Simulation summary

| Formula | Case | Functional | Remark | Result |
|---|---|---|---|---|
| α-cristobalite SiO2(101) with 4.9 single silanols per nm² | band of the symmetric C-H stretch of CH3 bonded to N (4 modes per cell) at the reacting site after the step Hf-O-H* + SiH(NMe2)3 → Hf-O-SiH(NMe2)2* + HNMe2 (earlier: HfCl4 binds at O-H and loses Cl as HCl, then H2O replaces the grafted group's Cl with OH, releasing HCl (three times)), 1.6 nm² cell | PBEsol | not checked against measurements; the product may have lower forms; rough, from few k-points | sum of the two in-plane components of the infrared intensity per cell 200 km/mol |
| amorphous InGaZnO4 slab bearing 6.9 OH per square nanometer of surface | band of the O-H stretch of hydrogen-bonded OH bonded to Ga and In (one mode per cell) at the reacting site before the step O-H* + O-MoO2Cl* → (O)2MoO2* + HCl (earlier: MoO2Cl2 binds at O-H and loses Cl as HCl), 1.2 nm² cell | rev-vdW-DF2 | not checked against measurements; one small patch, and a learned potential made the glass | out-of-plane IR intensity per cell 87 km/mol |
| NH2/NH-terminated β-Si3N4(0001) (6.0 NH2 nm⁻², 6.0 NH nm⁻²) | band of the C-N stretch of N bonded to C and Mo (mixed with the Mo-N stretch of N bonded to C and Mo; the higher in wavenumber of 2 such; one mode per cell) at the reacting site after the step N-H* + Mo(NtBu)2(NMe2)2 → N-Mo(NtBu)2(NMe2)* + HNMe2, 1.5 nm² cell | PBEsol | not checked against measurements; the product may have lower forms | out-of-plane IR intensity per cell 47 km/mol |
| Ru(0001), with a quarter layer of O in hcp hollows (2×2) | band of the in-plane vibration of H bonded to three Ru (the lower in wavenumber of 2 such; 2 modes per cell) at the reacting site after the step H2 → H* + H* (H2 dissociates at a bond to H), 1.0 nm² cell | rev-vdW-DF2 | not checked against measurements; the product may have lower forms | out-of-plane IR intensity per cell 0.5 km/mol |
| H-passivated Si(100)-2×1 surface made up of H–Si–Si–H dimers | band of the antisymmetric deformation of CH3 bonded to C (mixed with the C-O stretch of O bonded to C and Ir; 9 modes per cell) at the reacting site after the step Si-H* + Ir(acac)3 → Si-Ir(acac)2* + Hacac, 1.2 nm² cell | rev-vdW-DF2 | not checked against measurements; the product may have lower forms | out-of-plane IR intensity per cell 29 km/mol |
| amorphous Al2O3 with 7.2 OH per nm² | band of the bend of OH bonded to three Al (the lower in wavenumber of 2 such; one mode per cell) at the reacting site before the step O-H* + HfCl4 → O-HfCl3* + HCl, 1.1 nm² cell | r2SCAN+rVV10 | not checked against measurements; one small patch, and a learned potential made the glass; other bonds also changed, which the equation doesn't show | out-of-plane IR intensity per cell 18 km/mol |
| (OH + H)/Ge(100)-(2×1) with one pair on every dimer and all pairs oriented alike along the row | band of the bend of OH bonded to Ge (mixed with the antisymmetric N-C stretch of CH3 bonded to N; rock of CH3 bonded to N; one mode per cell) at the reacting site after the step O-H* + Hf(NMe2)4 → O-Hf(NMe2)3* + HNMe2, 1.3 nm² cell | r2SCAN+rVV10 | not checked against measurements; the product may have lower forms | out-of-plane IR intensity per cell 5.0 km/mol |
| clean Rh(111) surface | band of the symmetric Rh-C stretch of C bonded to O and three Rh (mixed with the skeletal bend at Rh bonded to C and 9 Rh; motion of the slab's own bonds; one mode per cell) at the reacting site after the step CoCp(CO)2 → Co(C5H5)(CO)* + CO*, 1.0 nm² cell | r2SCAN+rVV10 | not checked against measurements; the product may have lower forms | out-of-plane IR intensity per cell 0.0 km/mol |
| HfO2(-111) (monoclinic, clean surface) | band of the antisymmetric C-H stretch of CH3 bonded to N (the 3rd highest in wavenumber of 3 such; 2 modes per cell) at the reacting site after the step SiMe2(NMe2)2 → SiMe2(NMe2)* + NMe2*, 1.3 nm² cell | r2SCAN+rVV10 | not checked against measurements; the product may have lower forms | out-of-plane IR intensity per cell 21 km/mol |
| ZnS(110) (B3 structure) with a partially dissociated H2S layer (1:1 with surface Zn, one-third present as SH + H) | band of the S-H stretch of weakly hydrogen-bonded SH bonded to Zn (one mode per cell), 1.2 nm² cell | PBEsol | not checked against measurements | out-of-plane IR intensity per cell 8.7 km/mol |